## K3Au3Sb2 in #166, +0.75% axial strain in the [0001] direction
PET-OMat-S (machine-learned potential) results
lowest zone-center optical phonon frequency (negative if imaginary): 26.43 cm-1

## ordered Zr0.5Ti0.5CoSb in #115
BLYP results
remark: doubtful
static εr: 33